Computed values

| Crystal | Space group | Case | Functional | Remark | Result |
|---|---|---|---|---|---|
| BaReF6 | R-3m, rhombohedral | - | DFT-PBEsol | - | bulk modulus 55 GPa |
| Pd6Cu2B | Fm-3m, cubic | substitutional Ag on the Pd site, 1 out of 24 | r2SCAN+rVV10 | doubtful | substitution energy 0.45 eV |
| PdZn3 | C2/m | neutral N interstitial, 32-atom cell | DFT-PBEsol | - | density of states within about 0.4 eV of the Fermi level 0.269 states/eV per atom |
| L12 TaRh3 | Pm-3m | Sb substituting for Ta, 1 in 8 | DFT-PBEsol | - | substitution energy 1.40 eV |
| PdAl4Si | R-3m, rhombohedral | substitutional Ge on the Al site (4-fold site), 1 out of 16 | DFT (LDA) | doubtful: it includes the strain energy of another functional's geometry | substitution energy 0.29 eV |
| HgVO3 | P-1, triclinic | - | LDA+U | - | volume 13.2 Å³/atom |
| AgCu2AsS4 | Pmn21, orthorhombic | - | HSEsol | - | calculated band gap 1.55 eV |
| CrIr4 | - | thin (110)-oriented layer, thickness ≈ 8 Å, indexed as {210} in the underlying cubic cell, Co substituted for the outermost Ir | PBEsol+DMFT | - | largest lasting moment of a d shell in the paramagnet 1.081 μB; largest instantaneous moment of a d shell 2.334 μB; mass enhancement of the quasiparticles 2.004 |
| Ba2Sn2S3O3 | Fmmm, orthorhombic | - | MN15-L | doubtful | density of states within about 0.4 eV of the Fermi level 0.222 states/eV per atom |
| KNa3Cu4S4 | C2/m | - | PET-MAD-S 1.6+D3(BJ) (machine-learned potential) | - | transverse speed of sound in a polycrystal 2.929 km/s; elastic Debye temperature 368.2 K |
| Ca8BiSb5 | I-4, tetragonal | neutral interstitial Ca, 28-atom supercell, referenced to the pure elements | DFT-PBEsol | - | formation energy 0.44 eV |
| SrPdAgAs2 | P4/nmm, tetragonal | (100) slab, 8.8 Å thick layer | DFT-HSE06 | - | calculated band gap 0.00 eV |
| CsClF | I4/mmm, tetragonal | (110) slab, 12.0 Å thick layer | DFT-PBEsol | - | electron affinity 2.88 eV |
| Co6GaAl5 | Cmmm, orthorhombic | (010) slab, 18.0 Å thick layer | DFT-r2SCAN | - | work function 4.93 eV |
| In2GaAs2Sb | P-3m1, trigonal | (10-10) slab, 10.2 Å thick layer | DFT-HSE06 | doubtful: it includes the strain energy of another functional's geometry | surface energy 0.22 J/m2 |
| PdAuSb4 | P4/mmm, tetragonal | - | DFT-PBEsol | - | elastic constant C33 119.5 GPa; elastic constant C44 5.65 GPa; Poisson's ratio (Hill average) 0.445; longitudinal speed of sound in a polycrystal 3.453 km/s; transverse speed of sound in a polycrystal 1.091 km/s; elastic Debye temperature 127.3 K |